First-principles data

[DFT (r2SCAN)] barium palladium arsenide Ba3Pd4As4 in #12: net spin moment = 0.0 Bohr magnetons per atom
[DFT (r2SCAN)] Li4BaPd2 intermetallic in #139: net spin moment = 0.0 Bohr magnetons per atom
[DFT (r2SCAN)] YMg4Pd intermetallic in #63: net spin moment = 0.0 Bohr magnetons per atom
[DFT-PBEsol] yttrium hafnium nitride YHf3N4 in #166: net spin moment = 0.0 Bohr magnetons per atom
[DFT (r2SCAN)] Li2ThPt2 intermetallic in #166: net spin moment = 0.0 Bohr magnetons per atom
[hybrid DFT (HSE06)] indium sulfide In2S3 in #167: net spin moment = 0.0 Bohr magnetons per atom
[DFT (r2SCAN)] Y2CrO6 in I-42m: net spin moment = 0.0 Bohr magnetons per atom
[DFT-PBEsol] antiperovskite Er3TlC (remark: 4f moments left out): net spin moment = 0.0 Bohr magnetons per atom
[DFT (r2SCAN)] NiGeF6 in #148: net spin moment = 0.0 Bohr magnetons per atom
[DFT (r2SCAN)] titanium nitride Ti8N5 in #166: net spin moment = 0.0 Bohr magnetons per atom
[r²SCAN+U] ZnNiAs2O7 in #14: net spin moment = 0.0 Bohr magnetons per atom
[DFT (r2SCAN)] MgO in Fm-3m: net spin moment = 0.0 Bohr magnetons per atom
[hybrid DFT (HSE06)] magnesium cadmium oxide MgCdO2 in #26: net spin moment = 0.0 Bohr magnetons per atom
[DFT (r2SCAN)] UMn intermetallic in #227: net spin moment = 0.5 Bohr magnetons per atom
[HSEsol] spinel ZnFe2O4: net spin moment = 1.4 Bohr magnetons per atom
[DFT (r2SCAN)] scandium vanadium iridium boride Sc2VIr5B2 in #127: net spin moment = 0.0 Bohr magnetons per atom
[DFT (r2SCAN)] Y4Te7 in P-42m: net spin moment = 0.0 Bohr magnetons per atom
[DFT-PBEsol] MgNi4As2 in P42/mnm: net spin moment = 0.0 Bohr magnetons per atom
[DFT (r2SCAN)] SrMo2O2(P2O7)2 in #14: net spin moment = 0.0 Bohr magnetons per atom
[DFT (r2SCAN)] indium zirconium nitride In2Zr5N3 in #166: net spin moment = 0.0 Bohr magnetons per atom
[hybrid DFT (HSE06)] Mg3AsN in #140: net spin moment = 0.0 Bohr magnetons per atom
[DFT (r2SCAN)] Ca2Ni2Cu in Immm: net spin moment = 0.0 Bohr magnetons per atom
[r²SCAN+rVV10] silver magnesium aluminum selenide AgMg2AlSe4 in #121: net spin moment = 0.0 Bohr magnetons per atom
[DFT (r2SCAN)] Ni4SiB in #62: net spin moment = 0.0 Bohr magnetons per atom
[DFT (r2SCAN)] strontium iron palladium oxide Sr2FePdO6 in #148: net spin moment = 0.0 Bohr magnetons per atom
[HSEsol] zinc beryllium telluride ZnBe2Te3 in #9: net spin moment = 0.0 Bohr magnetons per atom
[DFT (r2SCAN)] Li2ZnSiO4 in Pmn21: net spin moment = 0.0 Bohr magnetons per atom
[r²SCANh] La3Ga3Al2SnO14 in #150: net spin moment = 0.0 Bohr magnetons per atom
[r²SCAN+U] magnesium vanadium oxide Mg2V3O8 in #186 (remark: the magnetic order is undecided): net spin moment = 0.2 Bohr magnetons per atom
[DFT (r2SCAN)] tungsten iron silicide W2Fe3Si in #194: net spin moment = 1.2 Bohr magnetons per atom
[DFT (r2SCAN)] Sc3SnO in P4/mbm: net spin moment = 0.0 Bohr magnetons per atom
[DFT (r2SCAN)] Sc2GeS in #141: net spin moment = 0.0 Bohr magnetons per atom